Calculated properties

crystal  symmetry  functional  elastic constant C12 [GPa]  elastic constant C13 [GPa]  elastic constant C33 [GPa]  elastic constant C44 [GPa]  largest spin moment on one atom [μB]  Poisson's ratio (Hill average)
CoPt2Cu  P4/mmm  r2SCAN  114.3  172.9  272.4  108.7  2.187  0.323
InCoHf2  P4/mmm  PBEsol  87.78  100.7  171.8  19.44  0.746  0.385